| compound | symmetry | case | theory | remark | result |
|---|---|---|---|---|---|
| F6 Fr1 Li1 Sn1 | P312 | - | HSE06 | - | calculated band gap 7.39 eV |
| Al3 Ir1 Ru2 Sc3 | P6̄2m | - | r²SCAN | metallic, and in good metals electrons carry most of the heat | bulk/shear modulus ratio 4.34; longitudinal speed of sound 5.19 km/s; sound velocity v_T (shear mode) 2.18 km/s; average sound velocity 2.46 km/s; Debye temperature T_D 286 K; minimum lattice thermal conductivity 0.81 W m-1 K-1 |
| Ti2TaNb | Cmcm | - | r²SCAN | - | ε_2^inter(0.5 eV) 72; ε_2^inter(0.75 eV) 44; ε_2^inter(1 eV) 32; ε_2^inter(1.25 eV) 25; ε_2^inter(1.5 eV) 20; ε_2^inter(2 eV) 14 |
| Co3 Y2 | Immm | - | r²SCAN | - | plasma energy 2.90 eV; rms electron group velocity at E_F 3.39 ×10⁵ m/s; ρλ 22.0 ×10⁻¹⁶ Ω m²; lowest plasma frequency ω_p 1.79 eV; largest principal plasma frequency 3.43 eV; electrical resistivity times electron mean free path (ρ·λ) for transport along the best axis 15.1 ×10⁻¹⁶ Ω m² |
| Ag2 Ca1 La1 | P4/mmm | - | r²SCAN | - | partial DOS of Ca 3d states at E_F per eV and Ca atom 0.59; partial DOS of La 5d states at E_F per eV and La atom 1.38; partial DOS of La 4f states at E_F per eV and La atom 0.16; partial DOS of Ag 4d states at E_F per eV and Ag atom 0.060 |
| Cu2 K2 Te4 Th1 | C2/m | - | r2SCAN+rVV10 | - | atomic volume 30.5 Å3/atom |
| Sc5Zr4Zn | P4/mmm | - | r²SCAN | - | μ_0M_s 0.003 T; Fermi-level spin polarization -18 % |
| Co3 Cu1 | R3̄m | - | r²SCAN | - | ε_2^inter(3 eV) 14; ε_2^inter(5 eV) 4.3 |
| Br2 Cl1 Mn1 | Pnna | - | r2SCAN+U+rVV10 | - | minimum manganese–chlorine bond distance d_min 2.43 Å; minimum manganese–bromine bond distance d_min 2.47 Å |
| Cu1 Li2 S4 Sb1 | I4̄2m | - | r2SCAN shifted to the HSE06 gap | - | n_o(589 nm) 3.51; RI at 589 nm (along c) 2.74 |
| Mg4ZrN4 | P-1 | - | r²SCAN | - | bulk/shear modulus ratio 2.00; longitudinal speed of sound 7.32 km/s; sound velocity v_T (shear mode) 4.01 km/s; average sound velocity 4.47 km/s; Debye temperature T_D 569 K; minimum lattice thermal conductivity 1.6 W m-1 K-1 |
| C₈H₆N₄O₂ | P2₁/c | - | r2SCAN+rVV10 | - | average volume of carbon atoms by Bader partitioning 9.3 Å^3; average volume of hydrogen atoms by Bader partitioning 5.1 Å^3; average volume of oxygen atoms by Bader partitioning 17.1 Å^3; average volume of nitrogen atoms by Bader partitioning 12.3 Å^3 |
| Ag1 Au2 La1 | Fm3̄m | Mössbauer signal from 197Au nuclei | r²SCAN | - | Au quadrupole splitting 0.00 mm/s |
| Ca1 P2 Pt1 | P2/m | - | HSE06 | - | calculated band gap 0.00 eV |
| Ag1 Al3 Ge2 Mg3 | P6̄2m | - | r²SCAN | - | volume-normalized absorption cross section of a small nanosphere in water (400–700 nm) 8.0 μm²/μm³; volume-normalized absorption cross section of a small nanosphere in water (700–1350 nm) 2.7 μm²/μm³ |
| Fr4Mg3H10 | Cmce | - | r²SCAN | - | minimum magnesium–hydrogen bond distance d_min 1.89 Å; minimum francium–hydrogen bond distance d_min 3.08 Å |
| RbSn(SO4)2 | P-3 | - | r²SCAN | - | calculated minimum direct band gap 3.09 eV; calculated SOC-corrected band gap 0.46 eV |
| K1 Li1 Np2 Te4 | Cmcm | - | r2SCAN+rVV10 | - | ⟨q_Bader⟩(K) 0.82 e; ⟨q_Bader⟩(Li) 0.87 e; ⟨q_Bader⟩(Np) 1.67 e; ⟨q_Bader⟩(Te) -1.25 e |
| C1 Ga1 Nb1 Ta1 | P6₃mc | - | r²SCAN | - | λ_dip (reflectance) 560 nm; R_min at the reflectivity dip 46 % |
| K1 P1 Zn1 | P6₃/mmc | - | r2SCAN shifted to the HSE06 gap | - | calculated absorption edge offset above E_g 0.05 eV; direct absorption edge (α = 10 μm⁻¹) 2.78 eV; 589 nm absorption coefficient due to k-conserving transitions 2.7 per μm; ideal solar conversion efficiency of a 0.5 micron thick PV cell without phonon-assisted absorption 26.3 % |
| Be1 Hg1 Te2 | P4̄m2 | - | r2SCAN+rVV10 shifted to the HSE06 gap | - | n_o(589 nm) 3.50; RI at 589 nm (along c) 3.59 |
| Sr4Cu2Mn3O8Se2 | I4/mmm | - | r²SCAN | - | heat of formation -2.21 eV per atom |
| Ac1 Au2 Cs1 Sb2 | P3̄m1 | - | HSE06 | - | calculated SOC-corrected band gap 0.00 eV |
| C2 P1 Sn1 V4 | P6̄m2 | - | r²SCAN | - | ⟨q_Bader⟩(V) 1.31 e; ⟨q_Bader⟩(Sn) -0.58 e; ⟨q_Bader⟩(C) -1.78 e; ⟨q_Bader⟩(P) -1.09 e |
| Mo1 Pt2 Si3 | Pmc2₁ | - | r²SCAN | - | elastic constant C44 67.8 GPa; elastic constant C55 107 GPa; elastic constant C66 140 GPa |
| Ag1 Mg2 Sr8 | C2/m | - | r²SCAN | - | elastic constant C44 8.6 GPa; elastic constant C55 5.4 GPa; elastic constant C66 9.3 GPa; elastic constant C15 -2.7 GPa; elastic constant C25 2.5 GPa; elastic constant C35 -1.8 GPa |
| In5Ga2Sn | P-1 | - | r²SCAN | - | ε_2^inter(3 eV) 6.4; ε_2^inter(5 eV) 1.4 |
| Cs1 Sb1 Sn1 | P6₃mc | - | r2SCAN+rVV10 | - | elastic constant C11 42.1 GPa; elastic constant C12 18.2 GPa; elastic constant C13 15.2 GPa; elastic constant C33 41.1 GPa; elastic constant C44 17.0 GPa |
| La2Ag3Al | Cm | - | r²SCAN | - | incompressibility 63 GPa |
| Ag2ZnF6 | P21/c | - | r²SCAN | - | ⟨q_Bader⟩(Ag) 1.28 e; ⟨q_Bader⟩(Zn) 1.51 e; ⟨q_Bader⟩(F) -0.68 e |
| In1 S2 Zr1 | P3m1 | - | r2SCAN+rVV10 | - | volume-normalized absorption cross section of a small nanosphere in water (400–700 nm) 19 μm²/μm³; volume-normalized absorption cross section of a small nanosphere in water (700–1350 nm) 12 μm²/μm³ |
| Ca8 Cu1 Sn2 | C2/m | - | r²SCAN | - | partial DOS of Ca 3d states at E_F per eV and Ca atom 0.42; partial DOS of Cu 3d states at E_F per eV and Cu atom 0.10; partial DOS of Sn 5s states at E_F per eV and Sn atom 0.008; partial DOS of Sn 5p states at E_F per eV and Sn atom 0.13 |